Calculated properties

When the gas-phase ligand exchange WOF4 + Si2H6 → WH(O)F3 + SiH3SiH2F is calculated with transition-state theory with Eckart tunneling on ωB97M-V//ωB97X-D3(BJ) (ωB97X-V for some structures) (remark: not checked against measurements), the log10 of the reaction efficiency k/k_coll at 100 °C in the high-pressure limit is -15.7, the log10 of the reaction efficiency k/k_coll at 200 °C in the high-pressure limit is -13.4, the log10 of the reaction efficiency k/k_coll at 300 °C in the high-pressure limit is -11.9 and the log10 of the reaction efficiency k/k_coll at 400 °C in the high-pressure limit is -10.8.

When an interstitial Na atom (Na_i) in bixbyite In2O3 (Ia-3, no. 206) (in the lowest-energy configuration along its migration path) is calculated with PBEsol (remark: a rival form or path lies close; not checked against measurements), the charge-state +1 relaxation volume, Fermi level pinned to the valence band edge is 8.5 Å³ and the Ω_rel for q = +1 with E_F at the conduction-band minimum is 13.8 Å³.

When the H–vacancy complex (H_i–V_O) in alpha-quartz GeO2 (charge 0, spin 1/2, about C1 symmetry, nucleus: Ge with 3 O at 1.78 to 2.17 Å, 2.78 Å from the atom with the most spin) is calculated with r²SCAN on HSE06 geometries (remark: this charge is never the stable one), the nuclear quadrupole coupling constant C_Q of ⁷³Ge is -98.7 MHz and the spin density integrated over the atom's Voronoi cell is 0.206 electrons.

When an In atom (with a share of the trapped electrons; neighbours O at 2.18, 2.20, 2.26 and 2.36 Å; nearest metal Zn at 2.68 Å; 3.21 Å from the defect) at interstitial H (charge -1; as a hydroxyl; nearest metals Zn at 2.5 Å, Zn at 2.5 Å, Zn at 2.7 Å, In at 2.9 Å and Zn at 3.1 Å) in amorphous In-Zn oxide (In:Zn = 1:2) is calculated with LAK ΔSCF on r²SCAN geometries (remark: not checked against measurements; a learned potential made the glass; it may ionize in a larger cell; metals trap two of the electrons, and in HSE06 such forms are almost never as stable as charge +1; includes a lasting rearrangement of the glass; without the cell's charged background, about 0.2 eV higher per unit of positive charge), the ΔE_B(In 3d) with respect to the pristine-film In average is -0.26 eV.

When the isolated neutral V–Ge diatomic system (V → Ge (at rest), vs. E_lab, classical scattering on the repulsive part of V(r), lowest state found) is calculated with scalar-relativistic r²SCAN (remark: not checked against measurements), the nuclear stopping power per unit atomic number density at 170 eV is 302 eV Å², the nuclear stopping power per unit atomic number density at 510 eV is 551 eV Å², the nuclear stopping power per unit atomic number density at 1701 eV is 927 eV Å² and the nuclear stopping power per unit atomic number density at 5104 eV is 1420 eV Å².

We ran optB88-vdW//rev-vdW-DF2 on CH3CCC(CH3)O* → CH3CCCCH3* + O* on Al/Ni-terminated NiAl(110) (remark: not checked against measurements) and found that its reaction energy E_rxn, non-interacting separate adsorbates is -0.36 eV.

When an O atom (bonded to 2 In and 1 Zn; 3.13 Å from the defect) at an O vacancy (charge 0; the missing O was bonded to 2 In, 1 Ga and 1 Zn; nearest metals Ga at 1.5 Å, In at 1.9 Å, Zn at 2.0 Å, In at 2.6 Å and Ga at 3.0 Å) in amorphous indium gallium zinc oxide with an atomic ratio of In:Ga:Zn = 3:1:2 is calculated with r2SCAN (remark: not checked against measurements; a learned potential made the glass; with the core hole its sign may differ), the initial-state oxygen 1s core-electron binding energy minus its mean value in the film without defects is -0.35 eV and the initial-state chemical shift of the O 1s XPS binding energy from the same atom's defect-free value is 0.09 eV.

When a single Cu adatom on bare α-quartz SiO2(0001), closed by siloxane bridges is calculated with transition-state theory on r²SCAN+rVV10 (remark: this method missed its lab check on barriers; the prefactor is assumed, and may be tenfold off), the jump rate per path along the easiest diffusion direction at 25 °C is 1.7e+11 s⁻¹.

We ran RPBE//rev-vdW-DF2 on the elementary step SiH3N(CH3)2* + * → SiH2N(CH3)2* + H* on Mo5Si3(110) with Si termination (remark: no saddle was found on the path) and found that its energy barrier of the proposed pathway from the adsorbed reactant is 0.00 eV and its top of the proposed energy profile, with the gas-phase reactant as the zero of energy is -0.54 eV.

When a phosphorus–indium divacancy (V_P–V_In) in zinc-blende InP (F-43m, no. 216) (charge 0, atom: P with 4 In at 2.52 to 2.61 Å, 4.2 Å from the defect) is calculated with r²SCAN ΔSCF (remark: such values missed their lab check, which had only other elements; one k-point can split like atoms by about 0.3 eV), the ΔBE(P 2p) vs. defect-free bulk is 0.32 eV, the initial-state contribution to the P 2p core-level shift relative to the perfect crystal is 0.36 eV and the core-hole screening component of the phosphorus 2p XPS chemical shift vs. the defect-free crystal is -0.04 eV.

We ran PBEsol on r²SCAN+rVV10 geometries on perovskite-type LaLuO3 ((001) layer biaxially strained by +2%, P21/m space group, pseudocubic a axis no longer than b) (remark: not checked against measurements) and found that its mean Z*_aa(O) is -2.70 e, its bb component of the Born effective charge tensor averaged over O sites is -2.52 e and its average Born effective charge of O along the c axis is -2.71 e.

We ran r²SCAN ΔSCF on the metal atom (of those within 4 Å) whose 1s level changes most at an O vacancy (charge +2) in amorphous oxide of In and Zn in the atomic ratio 5:1 (remark: not checked against measurements; a learned potential made the glass; some sites aren't minima in HSE06; some sites include a lasting rearrangement of the glass) and found that its In 3d ΔBE spread (1σ over the 7 selected sites that are In) is 0.24 eV.

We ran r²SCAN+rVV10 on an Sn adatom on free-standing bicrystalline graphene with a pentagon-heptagon tilt boundary, θ = 21.8° (saddle-point geometry for through-sheet diffusion) and found that its out-of-plane distance from the center plane of the sheet is 0.02 Å, its Bader charge on the Sn atom is 1.62 e, its d_min(Sn–C) is 1.95 Å and its energy required to deform the sheet is 12.11 eV.

We ran r2SCAN on C on As's site next to a vacancy of As in zinc-blende AlAs (F-43m) (in its lowest form at each charge) (remark: not checked against measurements) and found that its V_rel (q = 0) is -39.7 Å³, its biaxial strain coefficient of the defect formation energy ((001) plane, tensile positive), lowest value over all orientations, charge state 0 is 157 meV/%, its maximum dE_f/dε over defect orientations for biaxial tensile strain in the (001) plane, charge state 0 is 217 meV/%, its lowest slope of formation energy vs. tensile strain among defect orientations, uniaxial stress along [110], charge 0 is 37 meV/% and its strain derivative of the defect formation energy for uniaxial stress along [110] (tensile strain positive), charge state 0, maximum over defect orientations is 133 meV/%.

When wurtzite Al0.75Sc0.25N with 8.33% Y on the cation sublattice (relaxed lattice parameters and positions (zero stress), one Al32Sc12Y4N48 SQS, no configurational averaging) is calculated with r²SCAN+rVV10 (remark: this method missed its lab check), the thickness-extensional coupling factor squared, k_t² is 17.7 %.

When interstitial Cu in α-Al2O3 (R-3c) (charge +2, spin 1/2, about Ci symmetry, nucleus: Al with 6 O at 1.81 to 1.99 Å and 1 Cu at 2.25 Å, 2.25 Å from the atom with the most spin, mean of 2 alike) is calculated with r²SCAN on HSE06 geometries (remark: the isotropic part lacks core polarization), the ²⁷Al Fermi contact coupling A_iso is -5.52 MHz and the ²⁷Al anisotropic hyperfine constant b (A∥ = a + 2b) is 0.83 MHz.

We ran HSE06-D3(BJ)//r²SCAN+rVV10 on the reaction O-H* + HfCp2Cl2 → O-Hf(C5H5)2Cl* + HCl (HfCp2Cl2 = dichlorobis(cyclopentadienyl)hafnium) on hydroxylated monoclinic ZrO2(-111), with 4.5 bridging OH per nm² (1.33 nm² cell) (remark: not checked against measurements) and found that its reaction energy including product desorption, relative to the separated reactants is -0.97 eV.

When the gas-phase dissociative ionization e⁻ + TaCl3(OiPr) → TaCl3 + OiPr⁺ (rearranged) + 2 e⁻ is calculated with B2GP-PLYP-D3(BJ)//ωB97X-D3(BJ) (remark: not checked against measurements; a ground state's spin is unsure), the thermochemical threshold at 0 K is 10.39 eV.

We ran r²SCAN+rVV10 on Ga single atom on a free-standing 1H-MoS2 monolayer with a single O-for-S substitution in the top S layer (saddle-point geometry for through-sheet diffusion) and found that its energy required to deform the sheet is 7.14 eV.

When C6* chain formation from the C6* ring on iridium (111) (chain-C6: a chain of bare carbon atoms, ring-C6: a ring of bare carbon atoms) is calculated with optB88-vdW//rev-vdW-DF2 (remark: the same calculation in rev-vdW-DF2 missed its lab check), the activation energy from the adsorbed reactant is 1.42 eV.

We ran ωB97M-V/C-PCM//B3LYP-D4 on the aqueous HF/acetic acid etch step that breaks the Ge-Si bond of the SiGe model cluster Ge(SiH3)(OH)2-SiH3 (3 extra explicit H2O, [preassociated etchant] = 1 M, associative alternative to the lowest-energy path found) (remark: this method missed its lab check; rough, as a constrained structure stands in for a saddle; ωB97M-V's barriers for Ge and SiGe are far above those from measured etch rates) and found that its effective activation Gibbs energy at 25 °C (maximum rise above the lowest preceding minimum, reactants included) is 155.5 kJ/mol.

When Si2H6* decomposition to 2 SiH3* over Si-terminated IrSi(011) in the b < a < c axis convention is calculated with rev-vdW-DF2 (remark: not checked against measurements), the reaction energy E_rxn, non-interacting separate adsorbates is -2.52 eV.

When Ca3Ni7B2 (R-3m, no. 166) (structure optimized with r2SCAN) is calculated with HSE06 + Boltzmann transport with a constant mean free path (remark: the same calculation in r2SCAN missed its lab check; so anisotropic that a polycrystal's value can lie far from the mean), the Hall carrier density at 295 K from the absolute value of the average Hall coefficient is 0.312 ×10²² cm⁻³ and the μ_H(295 K) per nm of mean free path is 5.33 cm² V⁻¹ s⁻¹.

We ran CCSD(T)//ωB97X-D3(BJ) on the gas-phase dissociation NBr3 → NBr2 + Br (remark: not checked against measurements) and found that its energy required to break the bond at T = 0 K is 1.18 eV.

When the gas-phase dissociation RuS⁻ → Ru + S⁻ is calculated with ωB97M-V//ωB97X-D3(BJ) (remark: not checked against measurements; an atom's spin-orbit lowering may be too small), the 0 K dissociation energy is 3.44 eV.

When the reaction RuCp2* → Ru(Cp)* + (Cp)* on Ru(0001) precovered with 10.1 H per nm² (1.59 nm² surface supercell) is calculated with RPBE//rev-vdW-DF2 (remark: the search may have missed a lower arrangement of the layer; DFT didn't follow the whole path; the clean surface's value is doubtful), the transition-state destabilisation relative to the clean surface, both energies referenced to the gas (positive = less stable) is 0.58 eV.

We ran r²SCAN+rVV10 on Y single atom + V_S(top) + V_S(bottom), same column, in free-standing 1H-WS2 monolayer (in its adsorbed configuration) and found that its Bader charge on the Y atom is 1.55 e, its Hirshfeld spin population of Y, N↑ − N↓ is 0.30 μB, its net magnetic moment (spin) is 1 μB, its d_min(Y–W) is 2.87 Å and its d_min(Y–S) is 2.98 Å.

We ran RPBE//rev-vdW-DF2 on bond cleavage in MoO(NH)Cl4* yielding MoO(NH)Cl3* and Cl* on the Mo/N-terminated (001) facet of β-phase Mo2N (remark: this method puts whole depositions too far uphill) and found that its reaction energy E_rxn, non-interacting separate adsorbates is -2.95 eV.

When a free-standing (112) film of 8 cation layers cut from tetragonal (P42/nmc) Hf0.5Zr0.5O2 (indexed on a 3.6 × 3.6 × 5.2 Å cell, Hf and Zr in alternate planes, with 1 × (O replaced by 2 Cl) on each face per 37 Å² cell) is calculated with PBEsol on r²SCAN+rVV10 geometries (remark: not checked against measurements), the bulk energy difference ΔE, parent phase minus monoclinic (P21/c) phase is 106.6 meV per cation.

We ran rev-vdW-DF2 on r²SCAN+rVV10 geometries on single W atom on suspended single-layer 1H-MoS2 with one V_S in the top face (remark: the same calculation in r2SCAN+rVV10 missed its lab check) and found that its saddle-point energy for passing through, measured from the free-atom limit is -2.17 eV and its transition-state energy for passing through the sheet, relative to an adatom on the pristine sheet is -0.03 eV.

We ran PBEsol on HSE06 geometries on Si on N's site next to a vacancy of N in beta-Si3N4 (P63/m) (charge +1, spin 1/2, on the N site with 3 Si at a mean 1.73 Å and the N site with 3 Si at a mean 1.74 Å, about C1 symmetry, nucleus: Si with 3 N at 1.73 to 1.74 Å, 3.02 Å from the atom with the most spin) and found that its spin density integrated over the atom's Voronoi cell is 0.188 electrons.

When vapor-phase SiH2 insertion into a bond of MoO2I2 producing MoO2(SiH2I)I is calculated with PW6B95-D3(BJ) on a saddle from the learned potential OrbMol-v2 (remark: not checked against measurements; DFT didn't confirm this saddle), the electronic energy of the transition state for step 2 of 2 on the singlet pathway relative to the separated reactants is -193.1 kJ/mol.